Simulation summary

- grain boundary diffusion of Ti in bcc Mo along the Σ5(310)[001] symmetric tilt boundary: RPBE (remark: the same calculation in r2SCAN missed its lab check) relative energy of substitutional Ti, referenced to the most stable Ti state there 0.00 eV, energy of the Ti–vacancy pair on the Mo lattice sites above the Ti ground-state configuration there 1.64 eV, energy difference between the Ti interstitial or interstitialcy and the most stable state of Ti there 2.00 eV
- Ti diffusion in bulk bcc W: r²SCAN (remark: this method missed its lab check) relative energy of substitutional Ti, referenced to the most stable Ti state there 0.00 eV, energy of the Ti–vacancy pair on the W lattice sites above the Ti ground-state configuration there 3.60 eV